compound, symmetry, case, method, remark, result
La5Sb6Y, #12, -, PBEsol, -, density of states within about 0.4 eV of the Fermi energy 0.209 states/eV per atom
CuIr, #129, "(001)-oriented surface, d_slab = 14.0 Å", r2SCAN, -, workfunction 5.72 eV
CrGaIrRu, #216, -, BEEF-vdW, not the ground state; doubtful: it includes the strain energy of another functional's geometry, heat of formation -0.26 eV atom⁻¹
Rh4NiSi2, R-3m, -, PET-OMat-S (machine-learned potential), -, lowest q = 0 optical phonon frequency ν_opt (minus sign if imaginary) 134.9 1/cm
Mo6Ag, Fmmm, "(010) surface, 10.9 Å film", r2SCAN+SOC, doubtful: it includes the strain energy of another functional's geometry, E_surf 2.57 J/m^2
Cs2PdH2, I4/mmm, -, HSE06, -, calculated maximum bandgap in the neighbourhood of the Fermi energy 1.997 eV; calculated E_gap (HOMO-LUMO) 1.997 eV
CCaLa2Sn, #123, "Vac_{Sn}^{0} center, vs. pure elements, 30 atoms/cell", HSE06, doubtful: it includes the strain energy of another functional's geometry, formation energy 3.56 eV
LiIrBi2O6, R3, "Te substituting for Bi (site 1 of 2), 1 in 8", PBEsol, -, density of states within about 0.4 eV of the Fermi energy 0.448 states/eV per atom